DFT results

Compound & Case & Functional & Remark & Principal ⁶⁹Ga hyperfine value (smallest in size) [MHz] & Principal ⁶⁹Ga hyperfine value (middle in size) [MHz] & Principal ⁶⁹Ga hyperfine value (largest in size) [MHz] \\
\hline
gallium mononitride (GaN) & defect pair of gallium-site calcium and gallium-site scandium, charge +1, spin 1, about Cs symmetry, nucleus: Ga with 4 N at 1.91 to 1.99 Å, 1.99 Å from the atom with the most spin, mean of 2 alike & HSE06 & the isotropic part lacks core polarization & -39.4 & -41.4 & -43.1 \\